HSE06 on r2SCAN+rVV10 geometries predicts that wurtzite Al0.75Sc0.25N with Ga on 16.7% of the cation sites ((0001) film at -1% biaxial strain, one quasi-random Al28Sc12Ga8N48 cell) (remark: this method missed its lab check) has a calculated band gap (counting any defect levels) of 4.9 eV.

HSE06 ΔSCF on r2SCAN+rVV10 geometries gives a Ru atom (bonded to 4 O) of intact adsorbed RuO4 on fluorinated monoclinic HfO2(-111), with 18.3 F per nm² (coverage 0.76 per nm²) (remark: its lab check passed, but had no case like this; the surface is metastable, as it has a lower form; its calibration, in a metal, may not carry over; a bond of the surface opens; less sure, as electrons probably drifted into a level that the hole pulls down; functionals disagree widely; less sure for a transition metal in a compound) a core-level Ru 3d5/2 binding energy (from the vacuum level of the adsorbate-free surface, calibrated to one measured line) of 296.03 eV.

r2SCAN with semicore states predicts that an O atom (bonded to 2 Ga and 2 Zn at 1.87 to 2.45 Å) in a-GaZnO (Ga:Zn = 1:2) (defect-free, quenched sample 1) (remark: such values missed their lab check; a learned potential made the glass) has a quadrupole coupling C_Q of ¹⁷O of -2.23 MHz.

r2SCAN meta-GGA gives an O vacancy in a stack of orthorhombic Hf0.5Zr0.5O2 between W(001) electrodes (4.0 Å from the electrode's outer plane at interface 2, in the orthorhombic Hf0.5Zr0.5O2, at a site bonded to 1 Hf + 2 Zr, 7.5×10¹³ per cm²) (remark: one site in one model) a shortest distance across the vacancy, Zr-Hf of 3.18 Å.

LAK + a wind-force scattering model predicts that the vacancy-mediated Al self-diffusion jump in Al$_8$Mo$_3$ (C2/m, No. 12) (2.68 Å jump with fractional vector -0.05, -0.5, 0.18, from the 4i Al site whose nearest neighbor is Al at 2.68 Å to the 4i Al site whose nearest neighbor is Al at 2.68 Å, cell with β = 101°) (remark: the same calculation in r2SCAN missed its lab check; the scattering model may not suit this case; may be far off, as the crystal has few carriers; the calculated sign isn't robust; its sign is often wrong in transition metals) has an electron-wind coefficient K, the wind's effective charge times the resistivity (negative if pushed along the electron flow) (current along the jump) of 115 μΩ cm.

harmonic transition-state theory on RPBE//rev-vdW-DF2 gives the reaction Hf(N(CH3)2)2* + H* → Hf(N(CH3)2)* + HN(CH3)2* on Si-terminated HfSi(210) (axes b < c < a) (remark: a lower minimum lies just before the saddle; no saddle was found on the path) a log10 of the forward rate constant in s⁻¹ (200 °C, per site at unit coverages) of -0.1, a log10 of the forward rate constant in s⁻¹ (300 °C, per site at unit coverages) of 2.3 and a log10 of the forward rate constant in s⁻¹ (400 °C, per site at unit coverages) of 4.0.

rev-vdW-DF2 predicts that bond cleavage in SiI$_2$N(CH$_3$)$_2$* yielding N(CH$_3$)$_2$* and SiI$_2$* on a hexagonal MoSi$_2$(10$\bar{1}$1) surface terminated by Si atoms (remark: the barrier may be too low, as DFT didn't follow the whole path) has a N-Si distance in the transition state (breaking bond) of 2.82 Å, a magnitude of the transition state's imaginary frequency (rigid slab) of 71 cm-1, a net Bader charge on the adsorbate in the transition state of -0.76 e and a zero-point correction to the forward barrier of -0.04 eV.

r2SCAN+rVV10 gives Hf-substituted wurtzite AlN (cation-site fraction 18.8%) with compensating cation vacancies (cation-site fraction 6.25%) (stress-free, one quasi-random Al36Hf9N48 cell, single domain) a clamped-ion piezoelectric constant e33 of -0.40 C/m², an internal-strain part of the piezoelectric constant e33 of 3.30 C/m² and a clamped-ion elastic constant C33 of 412 GPa.

r2SCAN+rVV10 predicts that Ni_5 on TiN(111) with the next N plane completely substituted by NH groups (remark: an idealized termination; this method missed its lab check; reactions weren't searched for, so a lower one may exist) has an energy of a form that breaks surface bonds, relative to the lowest intact form of -1.25 eV.

r2SCAN+rVV10 gives β-Si$_3$N$_4$(0001) (6.0 NH$_2$ nm⁻², 6.0 NH nm⁻²) covered with 4.0 nm⁻² of adsorbed HF (1.50 nm² cell) a mean Bader charge (added H bonded to 1 N) of 0.47 e and a mean H-N bond length (added H bonded to 1 N) of 1.048 Å.

B2GP-PLYP-D3(BJ)//ωB97X-D3(BJ) predicts that the gas-phase dissociation TiCl3(NMe2) → TiCl2(NMe2) + Cl (remark: not checked against measurements) has a bond dissociation energy at 0 K of 4.32 eV.

r2SCAN meta-GGA predicts that Co_Si at the CoSi$_2$(111)/3C-SiC(111) coincidence interface with Si termination on both sides (substituting on the most compressed Si site, one antisite atom per 1.10 nm², matched at 9:13 surface cells, rotated by 13.9°, SiC strained by 1.5% and 1.5%) (remark: not checked against measurements; an idealized interface, with no sites tried inside the SiC; the antisite atom relaxes over 1 Å off that site) has a segregation energy from a substitutional site in bulk CoSi2 (negative if bound) of 0.72 eV.